Computed values

Q: What does DFT (PBEsol) give for Pb6S5Se (P-3m1)?
A: The unit-cell parameter a is 4.189 Å, the lattice constant c is 20.54 Å, the mass density is 7.885 g/cc, the nearest-neighbor distance averaged over all atoms is 2.956 Å and the minimum distance between any two atoms is 2.948 Å.

Task: estimate the DFT (r2SCAN) result for the (010) PdSSe surface (Pca2_1) (11.4-Å-thick slab).
Answer: ionization potential (IP) 4.56 eV

Task: estimate the DFT (PBEsol) result for a neutral missing Ta atom (VTa) in tantalum fluoride (Ta2F) (Fmmm) (36-atom supercell).
Answer: electronic density of states near the Fermi level (within about 0.4 eV) 0.622 states/eV per atom

Task: estimate the revPBE result for the (101) β-BaP2Zn2 surface (11.4-Å-thick slab).
Answer: EA 3.92 eV

Task: estimate the DFT (PBEsol) result for the (11-20) facet of tantalum niobium carbide (TaNbC2) (P-6m2) (3.7-Å-thick slab).
Answer: E_surf 2.38 J/m2

Q: What does optB86b-vdW give for a (110)-oriented film of NiFe intermetallic (approx. thickness: 9 Å, orientation: {100} (parent cubic basis), substitution: Ru for outermost Fe)?
A: The electronic density of states near the Fermi level (within about 0.2 eV) is 1.170 states/eV per atom, the spin polarization around the Fermi energy is -17.23 % and the highest spin moment of any atom is 2.695 μ_B.

Task: estimate the rSCAN result for GeO6Si2 (C2).
Answer: calculated band gap 5.54 eV

Task: estimate the PBE+D3(BJ) result for a 2D sheet of HfSSe (C2/m) (1L).
Answer: calculated smallest direct gap 0.673 eV